Computed values

Q: What does DFT (LDA) give for the RuScGe(10-10) surface (space group No. 189) (11.9 Å slab)?
A: The nearest-neighbor distance averaged over all atoms is 2.540 Å, the height difference between the highest and lowest nuclei in the film is 10.47 Å and the minimum nearest-neighbour distance is 2.412 Å.

Q: What does DFT (LDA) give for the GaInTe$_{2}$(11-20) surface (space group No. 166) (4.2 Å slab)?
A: The nearest-neighbor distance averaged over all atoms is 2.764 Å, the height difference between the highest and lowest nuclei in the film is 2.573 Å and the minimum nearest-neighbour distance is 2.646 Å.

Q: What does DFT-PBEsol give for the gold(311) surface (space group No. 225) (6.2 Å slab)?
A: The nearest-neighbor distance averaged over all atoms is 2.775 Å, the height difference between the highest and lowest nuclei in the film is 4.657 Å and the minimum nearest-neighbour distance is 2.767 Å.

Task: estimate the DFT-PBE result for the (10-10) surface of Pd2Si (space group P-62m) (11.3 Å film).
Answer: nearest-neighbor distance averaged over all atoms 2.435 Å, height difference between the highest and lowest nuclei in the film 9.743 Å and minimum nearest-neighbour distance 2.379 Å

Task: estimate the DFT-PBEsol result for the In$_{3}$NPAs(100) surface (space group No. 44) (8.0 Å slab).
Answer: nearest-neighbor distance averaged over all atoms 2.349 Å, height difference between the highest and lowest nuclei in the film 6.667 Å and minimum nearest-neighbour distance 2.128 Å

Task: estimate the DFT-PBE result for a (001)-oriented surface of manganosite (manganese monoxide) (13.3 Å slab) (remark: not the ground state).
Answer: nearest-neighbor distance averaged over all atoms 2.222 Å, height difference between the highest and lowest nuclei in the film 11.24 Å and minimum nearest-neighbour distance 2.218 Å

Task: estimate the PBE+D3(BJ) result for a sheet of copper monoselenide (space group No. 129) (3-layer-thick film).
Answer: nearest-neighbor distance averaged over all atoms 2.426 Å, z$_{max}$ − z$_{min}$ of the atomic positions 13.73 Å and average spacing between neighboring layers 5.284 Å

Q: What does DFT-PBEsol give for the Fe$_{2}$BaP$_{2}$(101) surface (space group No. 139) (3.6 Å slab) (remark: doubtful)?
A: The nearest-neighbor distance averaged over all atoms is 2.367 Å, the height difference between the highest and lowest nuclei in the film is 2.463 Å and the minimum nearest-neighbour distance is 2.136 Å.

Q: What does DFT (r2SCAN) give for the GaIn$_{4}$As$_{2}$Sb$_{3}$(010) surface (space group No. 8) (4.4 Å slab)?
A: The nearest-neighbor distance averaged over all atoms is 2.610 Å, the height difference between the highest and lowest nuclei in the film is 3.449 Å and the minimum nearest-neighbour distance is 2.394 Å.

Task: estimate the DFT-PBEsol result for the (001) surface of β-SbO2 (space group C2/c) (3.9 Å film).
Answer: nearest-neighbor distance averaged over all atoms 1.934 Å, height difference between the highest and lowest nuclei in the film 2.432 Å and minimum nearest-neighbour distance 1.893 Å

Q: What does DFT-PBE give for the rutile-type silicon dioxide(100) surface (12.7 Å slab)?
A: The nearest-neighbor distance averaged over all atoms is 1.753 Å, the height difference between the highest and lowest nuclei in the film is 12.39 Å and the minimum nearest-neighbour distance is 1.698 Å.

Task: estimate the DFT-PBEsol result for the V$_{2}$YLaO$_{8}$(100) surface (space group No. 119) (3.6 Å slab).
Answer: nearest-neighbor distance averaged over all atoms 1.808 Å, height difference between the highest and lowest nuclei in the film 2.535 Å and minimum nearest-neighbour distance 1.681 Å

Task: estimate the DFT-PBE result for the Al$_{5}$PAs$_{4}$(100) surface (space group No. 44) (4.0 Å slab).
Answer: nearest-neighbor distance averaged over all atoms 2.377 Å, height difference between the highest and lowest nuclei in the film 2.623 Å and minimum nearest-neighbour distance 2.302 Å

Q: What does DFT-PBEsol give for the CoRh(10-10) surface (space group No. 166) (5.3 Å slab)?
A: The nearest-neighbor distance averaged over all atoms is 2.459 Å, the height difference between the highest and lowest nuclei in the film is 4.419 Å and the minimum nearest-neighbour distance is 2.395 Å.

Q: What does DFT-PBE give for a sheet of Sn$_{2}$H (F substitution at the outermost H sites)?
A: The nearest-neighbor distance averaged over all atoms is 2.261 Å, the z$_{max}$ − z$_{min}$ of the atomic positions is 10.04 Å and the minimum distance d$_{min}$ from a substitution site to any atom in the rest of the slab is 1.957 Å.

Q: What does DFT-PBE give for the AgAu(11-20) surface (space group No. 187) (7.3 Å slab)?
A: The nearest-neighbor distance averaged over all atoms is 2.812 Å, the height difference between the highest and lowest nuclei in the film is 5.762 Å and the minimum nearest-neighbour distance is 2.766 Å.

Q: What does DFT-PBE give for the (110) surface of SnTiO4 (space group I41md) (4.7 Å film)?
A: The nearest-neighbor distance averaged over all atoms is 1.894 Å, the height difference between the highest and lowest nuclei in the film is 4.351 Å and the minimum nearest-neighbour distance is 1.826 Å.

Task: estimate the DFT-PBEsol result for the CSi$_{7}$(11-20) surface (space group No. 156) (5.4 Å slab).
Answer: nearest-neighbor distance averaged over all atoms 2.166 Å, height difference between the highest and lowest nuclei in the film 4.481 Å and minimum nearest-neighbour distance 1.662 Å

Q: What does DFT (r2SCAN) give for the B1 magnesia(001) surface (4.2 Å slab)?
A: The nearest-neighbor distance averaged over all atoms is 2.098 Å, the height difference between the highest and lowest nuclei in the film is 2.153 Å and the minimum nearest-neighbour distance is 2.098 Å.

Q: What does PBE+D3(BJ) give for a sheet of ZrTiPTe$_{2}$ (space group No. 12) (2-layer-thick film)?
A: The nearest-neighbor distance averaged over all atoms is 2.643 Å, the z$_{max}$ − z$_{min}$ of the atomic positions is 16.09 Å and the average spacing between neighboring layers is 9.493 Å.

Q: What does PBE+D3(BJ) give for a sheet of cadmium(II) chloride (space group No. 166) (4-layer-thick film)?
A: The nearest-neighbor distance averaged over all atoms is 2.657 Å, the z$_{max}$ − z$_{min}$ of the atomic positions is 20.51 Å and the average spacing between neighboring layers is 5.869 Å.

Q: What does DFT (r2SCAN) give for the rock-salt tantalum monocarbide(001) surface (space group No. 225) (8.9 Å slab)?
A: The nearest-neighbor distance averaged over all atoms is 2.129 Å, the height difference between the highest and lowest nuclei in the film is 6.798 Å and the minimum nearest-neighbour distance is 2.034 Å.

Task: estimate the DFT (LDA) result for the selenium monosulfide(001) surface (space group No. 123) (11.0 Å slab).
Answer: nearest-neighbor distance averaged over all atoms 2.521 Å, height difference between the highest and lowest nuclei in the film 8.041 Å and minimum nearest-neighbour distance 2.323 Å

Q: What does DFT-PBE give for the (110) surface of Mo (space group Im-3m) (4.5 Å film)?
A: The nearest-neighbor distance averaged over all atoms is 2.556 Å, the height difference between the highest and lowest nuclei in the film is 2.010 Å and the minimum nearest-neighbour distance is 2.556 Å.